{"compound": "In₃Pt₄La₂Ge", "space_group": "P4̄m2, no. 115", "method": "r²SCAN", "reflectivity (450 nm) [%]": 42, "reflectivity (550 nm) [%]": 51, "reflectivity (633 nm) [%]": 58, "reflectivity (650 nm) [%]": 59}
{"compound": "ZnAuYCa", "space_group": "F4̄3m, no. 216", "method": "r²SCAN", "reflectivity (450 nm) [%]": 41, "reflectivity (550 nm) [%]": 40, "reflectivity (633 nm) [%]": 45, "reflectivity (650 nm) [%]": 47}
{"compound": "InRh₂Ca₂", "space_group": "Immm, no. 71", "method": "r²SCAN", "reflectivity (450 nm) [%]": 49, "reflectivity (550 nm) [%]": 49, "reflectivity (633 nm) [%]": 51, "reflectivity (650 nm) [%]": 51}
{"compound": "Na2LiAs2", "space_group": "C2/m", "method": "r²SCAN", "reflectivity (450 nm) [%]": 19, "reflectivity (550 nm) [%]": 24, "reflectivity (633 nm) [%]": 17, "reflectivity (650 nm) [%]": 16}
{"compound": "Rh₅Y₂Sb₂", "space_group": "P4/mmm, no. 123", "method": "r²SCAN", "reflectivity (450 nm) [%]": 55, "reflectivity (550 nm) [%]": 57, "reflectivity (633 nm) [%]": 57, "reflectivity (650 nm) [%]": 56}
{"compound": "CoMn", "space_group": "Imma, no. 74", "method": "r²SCAN", "reflectivity (450 nm) [%]": 50, "reflectivity (550 nm) [%]": 47, "reflectivity (633 nm) [%]": 47, "reflectivity (650 nm) [%]": 47}
{"compound": "ZnPdRhTi", "space_group": "I4̄m2, no. 119", "method": "r²SCAN", "reflectivity (450 nm) [%]": 52, "reflectivity (550 nm) [%]": 52, "reflectivity (633 nm) [%]": 53, "reflectivity (650 nm) [%]": 54}
{"compound": "GaNb₅Ge₂", "space_group": "I4/mcm, no. 140", "method": "r²SCAN", "reflectivity (450 nm) [%]": 51, "reflectivity (550 nm) [%]": 53, "reflectivity (633 nm) [%]": 54, "reflectivity (650 nm) [%]": 55}
{"compound": "Ga₂Ta₅Sb", "space_group": "Fmmm, no. 69", "method": "r²SCAN", "reflectivity (450 nm) [%]": 49, "reflectivity (550 nm) [%]": 52, "reflectivity (633 nm) [%]": 53, "reflectivity (650 nm) [%]": 53}
{"compound": "In₈ZnMg₂", "space_group": "P4/mmm, no. 123", "method": "r²SCAN", "reflectivity (450 nm) [%]": 89, "reflectivity (550 nm) [%]": 88, "reflectivity (633 nm) [%]": 88, "reflectivity (650 nm) [%]": 88}
{"compound": "Ir₃PrB₂", "space_group": "P6/mmm, no. 191", "method": "r²SCAN", "reflectivity (450 nm) [%]": 46, "reflectivity (550 nm) [%]": 55, "reflectivity (633 nm) [%]": 57, "reflectivity (650 nm) [%]": 56}
{"compound": "Ti6Si2S", "space_group": "P-62m", "method": "r²SCAN", "reflectivity (450 nm) [%]": 51, "reflectivity (550 nm) [%]": 49, "reflectivity (633 nm) [%]": 60, "reflectivity (650 nm) [%]": 61}
{"compound": "Nb₅B₂P", "space_group": "I4/mcm, no. 140", "method": "r²SCAN", "reflectivity (450 nm) [%]": 49, "reflectivity (550 nm) [%]": 51, "reflectivity (633 nm) [%]": 54, "reflectivity (650 nm) [%]": 54}
{"compound": "MgPd2ZnAl2", "space_group": "P-3m1", "method": "r²SCAN", "reflectivity (450 nm) [%]": 64, "reflectivity (550 nm) [%]": 61, "reflectivity (633 nm) [%]": 60, "reflectivity (650 nm) [%]": 60}
{"compound": "Rh₄BaGe₆", "space_group": "I4̄2m, no. 121", "method": "r²SCAN", "reflectivity (450 nm) [%]": 52, "reflectivity (550 nm) [%]": 53, "reflectivity (633 nm) [%]": 50, "reflectivity (650 nm) [%]": 49}
{"compound": "NbInS₂", "space_group": "P6̄m2, no. 187", "method": "r²SCAN", "reflectivity (450 nm) [%]": 41, "reflectivity (550 nm) [%]": 36, "reflectivity (633 nm) [%]": 38, "reflectivity (650 nm) [%]": 34}
{"compound": "Ga₂Ni₃Mn", "space_group": "P4/mmm, no. 123", "method": "r²SCAN", "reflectivity (450 nm) [%]": 40, "reflectivity (550 nm) [%]": 46, "reflectivity (633 nm) [%]": 50, "reflectivity (650 nm) [%]": 52}
{"compound": "SnGaZn₂Rh₄", "space_group": "P4/mmm, no. 123", "method": "r²SCAN", "reflectivity (450 nm) [%]": 47, "reflectivity (550 nm) [%]": 52, "reflectivity (633 nm) [%]": 50, "reflectivity (650 nm) [%]": 50}
{"compound": "SnLa₂", "space_group": "Pnma, no. 62", "method": "r²SCAN", "reflectivity (450 nm) [%]": 49, "reflectivity (550 nm) [%]": 52, "reflectivity (633 nm) [%]": 55, "reflectivity (650 nm) [%]": 55}
{"compound": "W₄TaHf", "space_group": "F4̄3m, no. 216", "method": "r²SCAN", "reflectivity (450 nm) [%]": 60, "reflectivity (550 nm) [%]": 57, "reflectivity (633 nm) [%]": 57, "reflectivity (650 nm) [%]": 57}
{"compound": "AlPtDy", "space_group": "Pnma, no. 62", "method": "r²SCAN", "reflectivity (450 nm) [%]": 50, "reflectivity (550 nm) [%]": 49, "reflectivity (633 nm) [%]": 57, "reflectivity (650 nm) [%]": 57}
{"compound": "Ta3WCr8", "space_group": "P3m1", "method": "r²SCAN", "reflectivity (450 nm) [%]": 64, "reflectivity (550 nm) [%]": 61, "reflectivity (633 nm) [%]": 60, "reflectivity (650 nm) [%]": 59}
{"compound": "Zn₄Mg₅", "space_group": "P6₃/mcm, no. 193", "method": "r²SCAN", "reflectivity (450 nm) [%]": 86, "reflectivity (550 nm) [%]": 86, "reflectivity (633 nm) [%]": 87, "reflectivity (650 nm) [%]": 87}
{"compound": "BiY₂As", "space_group": "P6₃/mmc, no. 194", "method": "r2SCAN+rVV10", "reflectivity (450 nm) [%]": 42, "reflectivity (550 nm) [%]": 37, "reflectivity (633 nm) [%]": 37, "reflectivity (650 nm) [%]": 36}